Simulation summary

DFT (r2SCAN) run on monoclinic NbO2F (#9) finished: root-mean-square displacement of niobium atoms along a at 298 K = 0.071 Å, RMS atomic displacement (Nb, b axis, 298 K) = 0.070 Å, u_rms,∥c(Nb, 298 K) = 0.072 Å, root-mean-square displacement of oxygen atoms along a at 298 K = 0.101 Å, RMS atomic displacement (O, b axis, 298 K) = 0.117 Å, u_rms,∥c(O, 298 K) = 0.114 Å
DFT (r2SCAN) run on hexagonal AuZr6Te2 (#189) finished: electric field gradient Vzz at Au = -7.59 ×10²¹ V/m², EFG asymmetry parameter η at the Au site = 0.00, magnitude of the Au quadrupole coupling constant = 100 MHz, position of the highest-frequency peak in the gold NQR spectrum = 50.2 MHz
r2SCAN+rVV10 with independent particles and G0W0's gap run on zinc-blende CuI, on the r2SCAN+rVV10 structure finished: optical dielectric constant = 5.17 [experimental value: electronic permittivity 5.5 (zincblende)]
DFT (r2SCAN) run on Ba6AgAs (P-31c) finished: electric field gradient Vzz at As = -1.38 ×10²¹ V/m², EFG asymmetry parameter η at the As site = 0.00, magnitude of the As quadrupole coupling constant = 10.4 MHz, position of the highest-frequency peak in the arsenic NQR spectrum = 5.18 MHz
r2SCAN with HSE06 band edges run on orthorhombic SrBa2O3 (#71), oxygen-site chlorine, site 4j at 0.5 0 0.15, in the growth that favours it most (remark: further charges may be stable) finished: energy of formation for net charge +1 with the electron chemical potential at the VBM = -2.05 eV, energy of formation for net charge 0 with the electron chemical potential at the VBM = 1.49 eV
r2SCAN+SOC run on tetragonal MnHfGe (#129) finished: orbital moment per Hf atom (M ∥ c) = 0.001 Bohr magnetons, orbital moment per Mn atom (M ∥ c) = 0.007 Bohr magnetons, orbital contribution to the Hf magnetic moment with spins oriented along the a axis = -0.034 Bohr magnetons, orbital contribution to the Mn magnetic moment with spins oriented along the a axis = 0.015 Bohr magnetons, orbital contribution to the Ge magnetic moment with spins oriented along the a axis = 0.000 Bohr magnetons
r2SCAN+rVV10 run on ZnAu2GeTe4 (I-42m) finished: magnitude of the Au quadrupole coupling constant = 44.7 MHz, position of the highest-frequency peak in the gold NQR spectrum = 22.4 MHz
r2SCAN+U+rVV10 run on Ni(CO3)(O2) (P1) finished: formation enthalpy = -0.92 eV atom⁻¹
r2SCAN+SOC run on orthorhombic Fe2MnV3 (#65) finished: anisotropy constant K = 0.070 MJ/m³, magnetic anisotropy energy (MAE) = 0.0057 meV per magnetic atom, magnetocrystalline anisotropy field μ₀H_A = 0.65 T, hardness parameter κ = 1.09, theoretical limit of the magnetic energy product (BH)_max = 15 kJ/m³
r2SCAN with HSE06 band edges run on Mg2SiO4 (Cmc21), N on O's site, site 4a at 0 0.01 0.25, in the growth that favours it most (remark: further charges may be stable) finished: formation energy ΔEf with the Fermi level at the center of the bandgap = 1.11 eV
hybrid DFT (HSE06) run on a-Hf33.33O66.67, hafnium-site cobalt (remark: this method failed its lab check; a learned potential made the glass) finished: σ of ε(-1/-2) − E_VBM over sites = 0.39 eV, σ of ε(-2/-3) − E_VBM over sites = 0.29 eV
r2SCAN shifted to the HSE06 gap+SOC run on orthorhombic ordered BiSI0.5Cl0.5 (#25) finished: direct absorption coefficient at 589 nm = 29 per μm
DFT (r2SCAN) run on orthorhombic Au2Pd6Ni (#69) finished: magnitude of the Au quadrupole coupling constant = 57.6 MHz, position of the highest-frequency peak in the gold NQR spectrum = 28.9 MHz
r2SCAN+SOC run on V4MoFe (P4/mmm) finished: anisotropy constant K = -0.053 MJ/m³, magnetic anisotropy energy (MAE) = -0.0088 meV per magnetic atom
DFT (r2SCAN) run on rhombohedral PdIrRh2 (#166), 193Ir Mössbauer effect finished: ΔEQ(Ir) = 0.69 mm/s, electric field gradient Vzz at Ir = 4.50 ×10²¹ V/m², EFG asymmetry parameter η at the Ir site = 0.00
DFT (r2SCAN) run on tetragonal Au2Ca2Ba (#139) finished: electric field gradient Vzz at Au = -19.9 ×10²¹ V/m², EFG asymmetry parameter η at the Au site = 0.00, magnitude of the Au quadrupole coupling constant = 263 MHz, position of the highest-frequency peak in the gold NQR spectrum = 132 MHz